[GLLB-SC] CH4N2Se (P4/nmm), pressure: 2 GPa: harmonic average of the effective mass of holes over crystal directions = 1.781 mₑ
[DFT (LDA)] CaPdO3 (P63/mmc), at 8 GPa: harmonic average of the effective mass of holes over crystal directions = 1.852 mₑ
[rev-vdW-DF2] SSe2 (P21) (remark: doubtful: it relaxed to a cell whose proportions differ from the given one's by over 8%): harmonic average of the effective mass of holes over crystal directions = 1.082 mₑ
[DFT-PBEsol] Ag3Ba2CuO4 (C2/m), +1.2% isotropic strain within the (001) plane: harmonic average of the effective mass of holes over crystal directions = 0.703 mₑ, strain energy = 1.346 meV atom⁻¹, mean in-plane normal stress in the tension-positive convention = 1.165 GPa
[GAM] GeLiNbRu (F-43m): harmonic average of the effective mass of holes over crystal directions = 0.628 mₑ, GH = 89.75 GPa, Young's modulus E in the Hill approximation = 227.5 GPa, elastic stiffness c11 = 236.5 GPa, elastic stiffness c12 = 126.1 GPa
[DFT (r2SCAN)] alpha-silver antimony sulfide (C2/c), -2.4% isotropic strain within the (100) plane (remark: doubtful): harmonic average of the effective mass of holes over crystal directions = 1.149 mₑ
[hybrid DFT (HSE06)] CsK5P2 (P3m1) (remark: doubtful): harmonic average of the effective mass of holes over crystal directions = 1.943 mₑ
[optB86b-vdW] BrI3Mg4Te2 (Cm): harmonic average of the effective mass of holes over crystal directions = 0.486 mₑ
[WC] Ca6HfS8 (Fm-3m), +1.5% uniaxial strain along [111]: harmonic average of the effective mass of holes over crystal directions = 0.627 mₑ
[r2SCAN+D3(BJ)] C9H5N (P-1), +3% biaxial strain in the (010) plane (remark: doubtful: the cell may not be fully relaxed): harmonic average of the effective mass of holes over crystal directions = 3.364 mₑ
[r2SCAN+D4] C2H8ClN (C2/m): harmonic average of the effective mass of holes over crystal directions = 2.075 mₑ
[rev-vdW-DF2] Bi4Br2Ru (I4/m), +2% isotropic strain within the (110) plane (remark: doubtful: the cells may differ in a second way, such as a distortion that only some of them made, so their differences needn't come from the stated change): harmonic average of the effective mass of holes over crystal directions = 2.638 mₑ, strain energy = 2.215 meV atom⁻¹, mean in-plane normal stress in the tension-positive convention = 0.700 GPa
[DFT-PBEsol] RbFeF6 (R-3): harmonic average of the effective mass of holes over crystal directions = 4.395 mₑ, maximum atom-resolved spin moment = 2.300 μ_B, GH = 7.80 GPa, Young's modulus E in the Hill approximation = 20.16 GPa, elastic stiffness c11 = 29.83 GPa, elastic stiffness c12 = 11.34 GPa
[rev-vdW-DF2] W3S2Se4 (P3m1), +1.5% uniaxial strain along [11-20]: harmonic average of the effective mass of holes over crystal directions = 0.901 mₑ, strain energy = 2.545 meV atom⁻¹, uniaxial stress (+ tensile, − compressive) = 2.717 GPa
[HISS] hafnium oxide (P42/nmc) (remark: doubtful): harmonic average of the effective mass of holes over crystal directions = 1.181 mₑ
[LDA+U] C8H4Cr2O8P2 (Cmce) (remark: doubtful): harmonic average of the effective mass of holes over crystal directions = 4.787 mₑ
[PBEsol+D3(BJ)] AlHgInS2Te2 (C2): harmonic average of the effective mass of holes over crystal directions = 0.220 mₑ
[DFT (LDA)] CdO7Si2Zr (C2), uniaxial strain ∥ [100]: -3% (remark: doubtful): harmonic average of the effective mass of holes over crystal directions = 1.971 mₑ
[DFT (LDA)] CaOF (C2/m) (remark: doubtful): harmonic average of the effective mass of holes over crystal directions = 7.222 mₑ
[GFN1-xTB (tight binding)] CdCl8Cu4Hg (Amm2), in the Cu4CdHgBr8 lattice (remark: doubtful): harmonic average of the effective mass of holes over crystal directions = 4.904 mₑ
[DFT (r2SCAN)] 6H-zinc sulfide, uniaxial strain ∥ [11-20]: -3%: harmonic average of the effective mass of holes over crystal directions = 0.476 mₑ, strain energy = 5.553 meV atom⁻¹, uniaxial stress (+ tensile, − compressive) = -3.072 GPa [expt.: unstrained ZnS (phase not stated): hole mass 0.58 m_e (300 K, zincblende and wurtzite not distinguished)]
[DFT (r2SCAN)] Cd3Se4TeZn2 (Imm2): harmonic average of the effective mass of holes over crystal directions = 0.530 mₑ, GH = 19.32 GPa, Young's modulus E in the Hill approximation = 51.59 GPa, Voigt-Reuss-Hill Poisson ratio ν_VRH = 0.335, vL (polycrystal) = 3.747 km s⁻¹
[DFT-PBEsol] Ba2Pd2TeSeO12 (C2), on the lattice of Ca2Pd2TeSeO12: harmonic average of the effective mass of holes over crystal directions = 2.126 mₑ
[r2SCAN+D3(BJ)-ATM] C8H10INO (P-1) (remark: doubtful): harmonic average of the effective mass of holes over crystal directions = 4.602 mₑ
[DFT (LDA)] Pb2SSe, two-dimensional structure, +0.8% equibiaxial in-plane strain (remark: doubtful): harmonic average of the effective mass of holes over crystal directions = 0.154 mₑ, strain energy = 1.378 meV atom⁻¹, avg. in-plane σ2D (tension > 0) = 0.641 N/m
[DFT-PBEsol] CdIn4P4S (R3m), -1% isotropic strain within the (0001) plane: harmonic average of the effective mass of holes over crystal directions = 0.145 mₑ, strain energy = 2.212 meV atom⁻¹, mean in-plane normal stress in the tension-positive convention = -1.354 GPa
[DFT-PBEsol] GeLaNbO6 (P-31c) (remark: doubtful): harmonic average of the effective mass of holes over crystal directions = 2.163 mₑ
[DFT (r2SCAN)] kesterite-type CZTS, pressure: 4 GPa: harmonic average of the effective mass of holes over crystal directions = 0.348 mₑ
[DFT (LDA)] BrC5Cl2I2N (P21/c): harmonic average of the effective mass of holes over crystal directions = 1.562 mₑ, GH = 5.15 GPa, Young's modulus E in the Hill approximation = 13.85 GPa, Voigt-Reuss-Hill Poisson ratio ν_VRH = 0.345
[TASK] Cl6MgSn (R-3): harmonic average of the effective mass of holes over crystal directions = 1.337 mₑ
[DFT (LDA)] MgAgAs-type GePtTi, uniaxial strain ∥ [110]: +0.75%: harmonic average of the effective mass of holes over crystal directions = 0.668 mₑ, strain energy = 0.532 meV atom⁻¹, uniaxial stress (+ tensile, − compressive) = 1.391 GPa
[DFT (r2SCAN)] HgMg3S6Zn2 (Cm): harmonic average of the effective mass of holes over crystal directions = 0.680 mₑ